Calculations on S substituting for C complexed with vanadium substituting for Si in 4H-carborundum (4H polytype, charge 0, spin 3/2, on the quasi-cubic site of C and the quasi-cubic site of Si, about Cs symmetry, nucleus: S with 3 Si at 2.17 Å and 1 V at 2.30 Å, part of the defect, 2.3 Å from the atom with the most spin) with hybrid DFT (HSE06) (remark: the isotropic part lacks core polarization) yield a principal ³³S hyperfine value (smallest in size) of -9.02 MHz, a principal ³³S hyperfine value (middle in size) of -9.10 MHz and a principal ³³S hyperfine value (largest in size) of -9.57 MHz.